First-principles data

We ran PBEsol + Boltzmann transport with a constant mean free path on Ag2La (Imma, #74) (relaxed using the r2SCAN functional, a the shortest axis and c the longest) (remark: not checked against measurements) and found that its transverse orbital magnetoresistance Δρ/ρ (averaged over three axes, with field times mean free path at 100 T nm) is 2.8 %, its transverse orbital magnetoresistance Δρ/ρ (averaged over three axes, with field times mean free path at 1000 T nm) is 69 %, its longitudinal orbital magnetoresistance Δρ/ρ (averaged over three axes, with field times mean free path at 100 T nm) is 0.92 % and its longitudinal orbital magnetoresistance Δρ/ρ (averaged over three axes, with field times mean free path at 1000 T nm) is 19 %.
We ran r²SCAN with semicore states on an O atom (bonded to 1 Ga and 2 Zn at 1.82 to 1.98 Å) in a-Ga-Zn-O (cation ratio Ga:Zn = 1:2) (defect-free, melt-quenched sample 2) (remark: such values missed their lab check; a learned potential made the glass) and found that its quadrupole coupling C_Q of ¹⁷O is 4.61 MHz.